{"compound": "thortveitite (scandium pyrosilicate)", "system": "biaxially strained by -1% in the (001) plane", "method": "PBEsol", "electron effective mass [m_e]": 1.94}
{"compound": "GeSi5N8", "space_group": "Pm, No. 6", "system": "biaxially strained by -3.6% in the (001) plane", "method": "PBE", "electron effective mass [m_e]": 0.79}
{"compound": "antifluorite dimagnesium germanide", "space_group": "Fm-3m, No. 225", "system": "under 3 GPa pressure", "observed": "Mg2Ge (Fm-3m) at ambient pressure: electron mass 0.18 m_e (density-of-states)", "method": "GLLB-SC", "electron effective mass [m_e]": 0.24}
{"compound": "InYAl2N4", "space_group": "P3m1, No. 156", "method": "PBEsol", "electron effective mass [m_e]": 0.21}
{"compound": "InGaO3", "space_group": "I4/mcm, No. 140", "method": "PBEsol", "electron effective mass [m_e]": 0.11}
{"compound": "W2Se3S", "system": "atomically thin sheet, uniaxial Δa/a0 = +3% at fixed transverse dimensions, with a the shortest lattice vector", "method": "PBE", "electron effective mass [m_e]": 0.31}
{"compound": "SnZnO2", "space_group": "P4mm, No. 99", "method": "revTPSS", "electron effective mass [m_e]": 0.43}
{"compound": "GaAl7N8", "space_group": "Pmm2, No. 25", "method": "PBEsol", "remark": "doubtful", "electron effective mass [m_e]": 0.37}
{"compound": "MoW3Se8", "system": "sheet, on the lattice of MoW3S8", "method": "LAK", "electron effective mass [m_e]": 1.21}
{"compound": "MgCd2ZnS4", "space_group": "P3m1, No. 156", "system": "ε_[1-100] = +1%, uniaxial", "method": "mBJ", "electron effective mass [m_e]": 0.30}
{"compound": "GeSi4C5", "space_group": "R3m, No. 160", "system": "at the lattice parameters of SnSi4C5", "method": "PBE", "electron effective mass [m_e]": 0.33}
{"compound": "MgCdZnSe3", "space_group": "P3m1, No. 156", "method": "PBE", "electron effective mass [m_e]": 0.11}
{"compound": "InGaTe2", "system": "atomically thin sheet", "method": "PBEsol", "remark": "doubtful", "electron effective mass [m_e]": 0.12}
{"compound": "SnGe4STe4", "space_group": "R3m, No. 160", "system": "biaxially strained by +1.5% in the (11-20) plane", "method": "rev-vdW-DF2", "electron effective mass [m_e]": 0.30}
{"compound": "LiSbNF", "space_group": "R3m, No. 160", "method": "PBE+D3(BJ)", "electron effective mass [m_e]": 0.71}
{"compound": "KScZr2O6", "space_group": "Amm2", "method": "TPSS", "electron effective mass [m_e]": 1.55}
{"compound": "MgHgZn2S4", "space_group": "P3m1, No. 156", "method": "PBEsol", "electron effective mass [m_e]": 0.14}
{"compound": "HfTiSi2O8", "space_group": "I-4m2", "method": "PBE", "remark": "doubtful", "electron effective mass [m_e]": 3.59}
{"compound": "Zn4Te2SSe", "space_group": "Amm2, No. 38", "method": "PBEsol", "electron effective mass [m_e]": 0.11}
{"compound": "Sr2MnO4", "space_group": "I4/mmm", "system": "-2% uniaxial strain along [110]", "method": "r2SCAN", "remark": "doubtful", "electron effective mass [m_e]": 0.38}
{"compound": "manganese(II) tungstate (MnWO4)", "space_group": "P2/c, No. 13", "method": "PBEsol", "electron effective mass [m_e]": 1.66}
{"compound": "BiSbS3", "space_group": "C2/m, No. 12", "method": "PBE+D3(BJ)", "electron effective mass [m_e]": 0.21}
{"compound": "LaScAl2O6", "space_group": "I-42m, No. 121", "method": "optB86b-vdW", "electron effective mass [m_e]": 1.37}
{"compound": "rock-salt rubidium bromide", "space_group": "Fm-3m, No. 225", "system": "ε_[001] = -2%, uniaxial", "method": "LDA", "electron effective mass [m_e]": 0.35}
{"compound": "PbZnSe2", "space_group": "P3m1, No. 156", "method": "PBEsol", "electron effective mass [m_e]": 0.35}
{"compound": "15R-carborundum", "system": "biaxially strained by +0.5% in the (0001) plane", "observed": "unstrained SiC (15R, R3m): electron mass 1 m_e", "method": "mBJ", "electron effective mass [m_e]": 0.38}
{"compound": "InGaAl5As7", "space_group": "Cm, No. 8", "system": "ε_[010] = +2%, uniaxial", "method": "PBE", "electron effective mass [m_e]": 0.07}
{"compound": "boron nitride (BN)", "space_group": "P6_3/mmc, No. 194", "system": "biaxially strained by +2.4% in the (0001) plane", "method": "non-SCC DFTB+LJ (tight binding)", "electron effective mass [m_e]": 0.66}
{"compound": "SnSiC2", "space_group": "P6_3mc, No. 186", "method": "PBE+D3(BJ)", "electron effective mass [m_e]": 0.31}
{"compound": "Mg3SbH3", "space_group": "Pm-3m", "method": "WC", "electron effective mass [m_e]": 0.23}
{"compound": "TiSiC2", "space_group": "P3m1", "system": "-1.2% biaxial strain in the (0001) plane", "method": "LDA", "remark": "doubtful", "electron effective mass [m_e]": 0.31}
{"compound": "HfZrC2O8", "space_group": "I-4m2, No. 119", "system": "under 1.5 GPa pressure", "method": "PBEsol", "electron effective mass [m_e]": 1.66}